DFT results

Zr5Co4 (space group I-43m) was studied in r²SCAN, where its magnetic moment equals 0.47 μB/atom.

potassium sulfide (K2S) (space group P-6) was studied in r2SCAN+rVV10, where its magnetic moment equals 0.00 μB/atom.

ordered Hg0.625Zn0.375S (space group I-4m2) was studied in r²SCAN, where its magnetic moment equals 0.00 μB/atom.

Within r2SCAN0, BeAl15Hf7AsO40 (space group P1) is found to have a magnetic moment of 0.00 μB/atom.

intermetallic TiRuOsAl (space group F-43m) was studied in r²SCAN, where its magnetic moment equals 0.00 μB/atom.

ZnSnP2 (space group P-3m1) was studied in PBEsol, where its magnetic moment equals 0.00 μB/atom.

Sc3BO6 (space group Pnma) was studied in r2SCANh, where its magnetic moment equals 0.00 μB/atom.

Within r²SCAN, intermetallic TiRh3Al2 (space group Cmme) is found to have a magnetic moment of 0.00 μB/atom.

zirconium nickel phosphide (Zr2NiP2) (space group P63/mmc) was studied in r²SCAN, where its magnetic moment equals 0.00 μB/atom.

Within r2SCAN+rVV10, hafnium telluride (HfTe4) (space group P4/mcc) is found to have a magnetic moment of 0.00 μB/atom.

Within r²SCAN, RbKHf6Ti9C12O6 (space group P-6c2) is found to have a magnetic moment of 0.00 μB/atom.

Within rev-vdW-DF2, Bi2TeS2 (space group P321) is found to have a magnetic moment of 0.00 μB/atom.

Within r2SCANh, magnesium beryllium tin phosphide (MgBeSn2P4) (space group I-4) is found to have a magnetic moment of 0.00 μB/atom.

calcium titanium oxide (CaTiO3) (space group R-3c) was studied in r2SCAN+U, where its magnetic moment equals 0.00 μB/atom.

Within r²SCAN, Ba2La2Cu2Ti2O11 (space group P4/mmm) is found to have a magnetic moment of 0.00 μB/atom.

Within r²SCAN, LiSr2Mg2AlN4 (space group P21/c) is found to have a magnetic moment of 0.00 μB/atom.